[HSE06-D3(BJ)//r2SCAN+rVV10 with a CCSD(T) cluster correction] α-cristobalite SiO2(101) with 4.9 single silanols per nm², etch step (*O)SiF2(CH3) + HF(g) + H2O(g) → *OH + H2O(g) + SiF3(CH3)(g) (HF breaking the last Si-O back bond, with H2O as the proton's relay), 1.63 nm² cell (remark: r2SCAN+rVV10 missed its lab check on barriers): activation barrier (from the adsorbed state) = 1.01 eV, transition-state energy (relative to the separated reactants) = -0.23 eV, reverse barrier (from the adsorbed products) = 0.70 eV, overall barrier (largest rise from any state to a later one, desorption included) = 1.30 eV